[HSE06 hybrid DFT] atomic chlorine adsorbed on suspended monolayer 2H-MoS₂ subjected to 4% equibiaxial tension (remark: such sites, shapes and spins missed their lab check): out-of-plane height of Cl above the monolayer's outer atomic plane in the 0 charge state = 2.40 angstrom, Bader charge on Cl (q = 0) = -0.31 e, net magnetic moment from spin at q = -1 = 0.0 μB, d_min(Cl–S) in charge state -1 = 3.01 angstrom, out-of-plane height of Cl above the monolayer's outer atomic plane in the -1 charge state = 2.36 angstrom, Bader charge on Cl (q = -1) = -0.68 e